{"compound": "tetragonal Co2YGe2", "space_group": "I4/mmm", "method": "DFT (r2SCAN)", "bulk modulus B0 [GPa]": 140}
{"compound": "TiRePdAl", "space_group": "F-43m", "method": "DFT (r2SCAN)", "bulk modulus B0 [GPa]": 208}
{"compound": "orthorhombic HgAgTlTe2", "space_group": "Pnma", "system": "no spin", "method": "r2SCAN+rVV10", "bulk modulus B0 [GPa]": 32}
{"compound": "Zr3Ta5V16", "space_group": "P-43m", "method": "DFT (r2SCAN)", "bulk modulus B0 [GPa]": 166}
{"compound": "orthorhombic NpCuRbS3", "space_group": "Cmcm", "method": "DFT (r2SCAN)", "bulk modulus B0 [GPa]": 36}
{"compound": "rhombohedral BeNiFe3Si3", "space_group": "R3", "system": "no spin", "method": "DFT (r2SCAN)", "bulk modulus B0 [GPa]": 229}
{"compound": "monoclinic CuBaB2O5", "space_group": "C2", "method": "DFT (r2SCAN)", "bulk modulus B0 [GPa]": 62}
{"compound": "tetragonal Sn2Rh", "space_group": "I4/mcm", "method": "DFT (r2SCAN)", "bulk modulus B0 [GPa]": 123}
{"compound": "triclinic Ir4NbHfB4", "space_group": "P1", "method": "DFT (r2SCAN)", "bulk modulus B0 [GPa]": 286}
{"compound": "chalcopyrite LiGaTe2", "space_group": "I-42d", "method": "DFT (r2SCAN)", "bulk modulus B0 [GPa]": 30}
{"compound": "tetragonal BeLi2O2", "space_group": "I-42d", "method": "DFT (r2SCAN)", "bulk modulus B0 [GPa]": 109}
{"compound": "tetragonal SnCdNa2S4", "space_group": "I-4", "method": "DFT (r2SCAN)", "bulk modulus B0 [GPa]": 30}
{"compound": "In2TeS", "space_group": "Pmmn", "method": "r2SCAN+rVV10", "bulk modulus B0 [GPa]": 24}
{"compound": "monoclinic Ag2Tl2TeS", "space_group": "P2_1/m", "method": "r2SCAN+rVV10", "bulk modulus B0 [GPa]": 48}
{"compound": "cubic PbSrLi2", "space_group": "Fm-3m", "method": "DFT (r2SCAN)", "bulk modulus B0 [GPa]": 30}
{"compound": "hexagonal CuYTl2Te3", "space_group": "P6_3/mmc", "method": "r2SCAN+rVV10", "bulk modulus B0 [GPa]": 39}
{"compound": "ZrSi2", "space_group": "Fddd", "method": "DFT (PBE)", "bulk modulus B0 [GPa]": 131}
{"compound": "ZnRh2Te4", "space_group": "C2/m", "system": "no spin", "method": "DFT (r2SCAN)", "bulk modulus B0 [GPa]": 68}
{"compound": "triclinic V2Be2BaO8", "space_group": "P-1", "method": "r2SCAN+rVV10", "bulk modulus B0 [GPa]": 77}
{"compound": "orthorhombic Cr7B10", "space_group": "Cmmm", "method": "DFT (r2SCAN)", "bulk modulus B0 [GPa]": 228}
{"compound": "tetragonal PdRhZr2", "space_group": "P4/mmm", "method": "DFT (r2SCAN)", "bulk modulus B0 [GPa]": 161}
{"compound": "Sc2Te4O11", "space_group": "C2/c", "method": "DFT (r2SCAN)", "bulk modulus B0 [GPa]": 65}
{"compound": "orthorhombic HgPd2Ge", "space_group": "Cmcm", "method": "DFT (r2SCAN)", "bulk modulus B0 [GPa]": 118}
{"compound": "B2 HgLa", "system": "no spin", "method": "DFT (r2SCAN)", "bulk modulus B0 [GPa]": 55}